1. pristine Ta(110), N atom (in NH; bonded to H, and to 4 Ta of the surface) of the adsorbed product of the step NH2* → NH* + H* (earlier: NH2 is adsorbed alone), coverage 0.81 per nm²: PBEsol ΔSCF on r2SCAN+rVV10 geometries (remark: not checked against measurements; the product may have lower forms) work-function-corrected N 1s binding energy shift vs. N with 3 bonded H neighbours in NH₃ vapour (Φ of the adsorbate-free surface added) -3.11 eV
2. a 4-atom Pd cluster on TiN(111), with a full layer of F in the places of the next N, lowest form found, unreacted with the surface: r2SCAN+rVV10 (remark: this method missed its lab check; rests on an intact structure that is metastable against reacting with the surface; this method wrongly makes the bulk metal magnetic; an idealized termination) E/atom above the bulk metal 2.33 eV
3. amorphous In-Ga-Zn oxide (In:Ga:Zn = 2:1:1), O atom (bonded to 2 In and 1 Zn; to 2 In and 2 Zn without the defect; 3.57 Å from the defect) at an O vacancy with one H 2.6 Å away (charge -1; as H on metal; the missing O was bonded to 2 In and 2 Zn; the metals nearest to the vacant site are Zn at 1.6 Å, In at 1.9 Å, In at 2.1 Å, Zn at 2.5 Å and Zn at 3.5 Å): DFT (r2SCAN) (remark: such values missed their lab check; a learned potential made the glass; metals trap two of the electrons, and in HSE06 such forms are almost never as stable as charge +1; the sign means little, as η is near 1) ¹⁷O quadrupole coupling constant (C_Q) -5.35 MHz, electric field gradient asymmetry parameter 0.91
4. ZnInGaO4 (R3m), Mn on In's site, ordered model, charge +1, 3 unpaired electrons, no free-carrier scattering, 1e20 defects/cm³, 300 K, relaxation-time approximation: HSE06 (partly with r2SCAN force constants) + T-matrix and Boltzmann transport (remark: the same calculation in r2SCAN missed its lab check on dopants that give free carriers; the defect's scattering is probably a little low; leaves out scattering by the defect's spin or reorientation; the change in the bonds probably reaches beyond the atoms calculated; the real, disordered material conducts heat much less well) frequency below which phonons contribute 50% of κL 1.7 THz, cutoff phonon mean free path for 50% accumulation of κ_lat 180 nm
5. amorphous SiO₂ with a surface OH density of 4.1 nm⁻², reaction (O)2Si(SiCl3)Cl* + H2O → (O)2Si(SiCl3)(OH)* + HCl (co-reactant's ligand exchange; following O-H* + Si2Cl6 → O-Si(SiCl3)Cl2* + HCl and then O-H* + O-Si(SiCl3)Cl2* → (O)2Si(SiCl3)Cl* + HCl; the grafted Si is bonded to two O of the surface; SiCl3 = trichlorosilyl), 1.45 nm² cell: transition-state theory on HSE06-D3(BJ)//r2SCAN+rVV10 with a CCSD(T) cluster correction (remark: r2SCAN+rVV10 missed its lab check on barriers; a higher saddle may lie on the way; one patch of a glass that a learned potential made) log10 of the reaction rate per free site (s⁻¹) from the gas phase at 1 Torr and 100 °C -4.7, log10 of the reaction rate per free site (s⁻¹) from the gas phase at 1 Torr and 200 °C -3.4, log10 of the reaction rate per free site (s⁻¹) from the gas phase at 1 Torr and 300 °C -2.6, log10 of the reaction rate per free site (s⁻¹) from the gas phase at 1 Torr and 400 °C -2.0, log10 surface reaction rate constant (s⁻¹, from the adsorbed state, 100 °C) -0.3, log10 surface reaction rate constant (s⁻¹, from the adsorbed state, 200 °C) 2.1
6. gaseous SiH2(nBu), name: butyldihydridosilicon: binary-encounter-Bethe (BEB) theory on G0W0 levels//ωB97X-D3(BJ) (remark: not checked against measurements) rate coefficient for ionization by electron impact (Maxwell–Boltzmann distribution, k_BT_e = 2 eV) 5.2e-16 m³/s, rate coefficient for ionization by electron impact (Maxwell–Boltzmann distribution, k_BT_e = 3 eV) 3.8e-15 m³/s, rate coefficient for ionization by electron impact (Maxwell–Boltzmann distribution, k_BT_e = 5 eV) 2.4e-14 m³/s, rate coefficient for ionization by electron impact (Maxwell–Boltzmann distribution, k_BT_e = 10 eV) 1.2e-13 m³/s
7. hexagonal Ru (ruthenium) (P6₃/mmc, No. 194), randomly placed Sb atoms on Ru sites, 3.1 per 100 lattice sites: DFT (PBEsol) minimum Sb–Sb nearest-neighbor distance 2.87 Å, minimum Sb–Ru nearest-neighbor distance 2.59 Å, minimum Ru–Ru nearest-neighbor distance 2.53 Å
8. fluorinated monoclinic HfO2(-111), with 18.3 F per nm², C atom (bonded to 2 C and F; one of 2 alike) of intact adsorbed hexafluorobutadiene, coverage 0.76 per nm²: HSE06 ΔSCF on r2SCAN+rVV10 geometries (remark: its lab check passed, but had no case like this; the surface is metastable, as it has a lower form) BE(C 1s) relative to E_vac of the surface prior to adsorption (single-line experimental calibration) 293.76 eV
9. Co(acac)2 adsorbed on Co/Si-terminated CoSi(100) precovered with 6.4 Cl per nm², 1.56 nm² cell, acac: acetylacetonate: optB88-vdW//rev-vdW-DF2 (remark: the same calculation in rev-vdW-DF2 missed its lab check on clean surfaces; it binds differently on the clean surface) adsorption energy penalty vs. the clean surface (positive = weaker binding) 1.37 eV
10. SiH₂OCH₃* → SiHOCH₃* + H* on Si-terminated HfSi(210) (b < c < a): harmonic transition-state theory on optB88-vdW//rev-vdW-DF2 (remark: the same calculation in rev-vdW-DF2 missed its lab check on barriers) log10(k1/s⁻¹), forward step, T = 200 °C 10.8, log10(k1/s⁻¹), forward step, T = 300 °C 11.2, log10(k1/s⁻¹), forward step, T = 400 °C 11.6, log10(k_rev/s⁻¹) at 300 °C, per site at unit coverages 11.4
11. MgAl2O4 (Fd-3m), spinel structure, in shear on (111) along [-1-12], other stresses relaxed: DFT (r2SCAN) (remark: on a k-mesh that may miss the band edges) calculated E_gap (shear strain = 0%) 6.23 eV, calculated E_gap (shear strain = 1.4%) 6.21 eV, calculated E_gap (shear strain = 3.5%) 6.17 eV, calculated E_gap (shear strain = 7%) 6.09 eV, calculated E_gap (shear strain = 10.5%) 5.98 eV, calculated E_gap (shear strain = 14%) 5.84 eV
12. HfF₄(100) slab, ligand transfer F* + HBr → Br* + HF, which hands Br to a top Hf atom (originally bonded to 6 F), 1.52 nm² cell: RPBE//r2SCAN+rVV10 (remark: r2SCAN+rVV10 missed its lab check on barriers; a lower path may exist) activation energy from the adsorbed state 0.32 eV, transition-state energy vs. reactants at infinite separation 0.53 eV, reverse barrier from the adsorbed products 0.08 eV
13. step Al(CH₃)₂Cl* → Al(CH₃)₂* + Cl* on Cp-precovered Al₃Sc(111) (Al/Sc termination, 3.0 Cp nm⁻²), 2.03 nm² cell: harmonic transition-state theory on optB88-vdW//rev-vdW-DF2 (remark: the same calculation in rev-vdW-DF2 missed its lab check on clean surfaces' barriers; the surface itself rearranges; the saddle has no imaginary mode on a rigid slab; may include a further rebuilding of the surface; may be too fast, as any rise to the separated fragments isn't counted) log10(k1/s⁻¹), forward step, T = 200 °C 8.5, log10(k1/s⁻¹), forward step, T = 300 °C 9.2, log10(k1/s⁻¹), forward step, T = 400 °C 9.7
14. tetragonal CuAl₂ (copper dialuminide) (I4/mcm, No. 140), randomly placed Sn atoms on Al sites, 11.9 per 100 lattice sites, or 18% of the Al sites: DFT (PBEsol) Fermi-level DOS per atom 0.28 states/(eV atom)
15. monoclinic zirconia, Mn-on-Zr substitution, charge -1, spin 2, about C1 symmetry, nucleus: Zr with 7 O at 2.05 to 2.28 Å, 3.13 Å from the atom with the most spin: PBEsol on HSE06 geometries (remark: hardly checked against measurements for such a metal; the isotropic part lacks core polarization) ⁹¹Zr anisotropic hyperfine coupling constant b (A∥ = a + 2b) -0.49 MHz
16. hexagonal Ti₅Si₃ (pentatitanium trisilicide) (P6₃/mcm, No. 193), Cl on Si's site near Si on Ti's site, replacing one 4d Ti atom: LAK + defect scattering theory (remark: not checked against measurements; only the initial slope, as a whole at.% may add far less; probably only metastable against splitting into two defects) direction-averaged residual resistivity per atomic percent in the dilute limit 97.4 μΩ cm per at.%